DFT results

We ran HSEsol on RhNiPt2Al4 (Imm2) and found that its computed band gap is 0.0 eV.

When C20H10N4O2 (P-1) (under 3 GPa) is calculated with r2SCAN+rVV10, the hole effective mass (harmonic mean over directions) is 2.406 mₑ.